[PBEsol on HSE06 geometries] o-HfO2 (Pca21), Ti incorporated on the Hf sublattice, charge +2, spin 1, about C1 symmetry, nucleus: O with 1 Ti at 2.07 Å, 2 Hf at 2.14 to 2.31 Å and 1 O at 2.24 Å, 2.62 Å from the atom with the most spin (remark: a lower, rearranged state exists; the electron may be partly the host's own): ¹⁷O Fermi contact term = -20.7 MHz, anisotropic ¹⁷O hyperfine coupling constant b (A∥ = a + 2b) = -31.4 MHz, C_Q(¹⁷O) = -5.08 MHz, spin density integrated over the atom's Voronoi cell = 0.470 electrons